Na3AlSe3 in P2_1/c, #14; r2SCAN+rVV10; C46: 3.5 GPa
Ca3Ir2Ge4 in C2/m; r2SCAN; C44: 33.8 GPa; C55: 44.9 GPa; C66: 52.9 GPa; C15: 10.0 GPa; C25: -9.3 GPa; C35: -22.1 GPa
La3Au4In7 in C2/m, #12; r2SCAN; C44: 42.4 GPa; C55: 29.2 GPa; C66: 32.8 GPa; C15: 2.4 GPa; C25: -9.1 GPa; C35: 4.1 GPa
NiVTe in P-3m1; r2SCAN+rVV10; C11: 141 GPa; C12: 58.1 GPa; C13: 18.6 GPa; C33: 47.8 GPa; C44: 14.7 GPa; C14: 8.1 GPa
V3Ga in Cmcm; r2SCAN; C11: 240 GPa; C12: 95.8 GPa; C13: 126 GPa; C22: 293 GPa; C23: 67.2 GPa; C33: 315 GPa
MnPdTe4 in C2/m; r2SCAN+rVV10; C11: 53.2 GPa; C12: 37.1 GPa; C13: 35.8 GPa; C22: 98.7 GPa; C23: 26.3 GPa; C33: 104 GPa
Tb2Ir3Ge5 in Ibam, #72; r2SCAN; C11: 237 GPa; C12: 124 GPa; C13: 119 GPa; C22: 261 GPa; C23: 110 GPa; C33: 199 GPa
WPd5Cu4 in P4/mmm; r2SCAN; C11: 283 GPa; C12: 127 GPa; C13: 173 GPa; C33: 204 GPa; C44: 114 GPa; C66: 64.4 GPa
CaFeAl11 in C2/m, #12; r2SCAN; C11: 157 GPa; C12: 45.5 GPa; C13: 53.5 GPa; C22: 149 GPa; C23: 62.1 GPa; C33: 111 GPa
CaAg4Al6 in P-6m2, #187; r2SCAN; C11: 105 GPa; C12: 90.5 GPa; C13: 60.8 GPa; C33: 131 GPa; C44: 34.8 GPa
Hf2FeSb in P2_1/m, #11; r2SCAN; C44: 95.6 GPa; C55: 56.6 GPa; C66: 81.7 GPa; C15: -23.0 GPa; C25: 4.5 GPa; C35: -8.4 GPa
CsAsOF4 in P2_1/c, #14; r2SCAN; C46: -3.9 GPa
SrMgPtGa2 in Imm2; r2SCAN; C11: 91.4 GPa; C12: 39.8 GPa; C13: 49.8 GPa; C22: 99.1 GPa; C23: 65.9 GPa; C33: 99.5 GPa
Ta5VPt2 in P-4m2, #115; r2SCAN; C11: 463 GPa; C12: 125 GPa; C13: 119 GPa; C33: 450 GPa; C44: 91.0 GPa; C66: 82.8 GPa
C22H18N4O4 in P-1, #2; r2SCAN+rVV10; C44: 14.5 GPa; C55: 5.6 GPa; C66: 7.3 GPa; C14: 0.0 GPa; C15: 1.3 GPa; C16: 0.1 GPa
Gd2Pd2Pb in P4/mbm; r2SCAN; C11: 131 GPa; C12: 65.4 GPa; C13: 69.7 GPa; C33: 117 GPa; C44: 35.1 GPa; C66: 34.7 GPa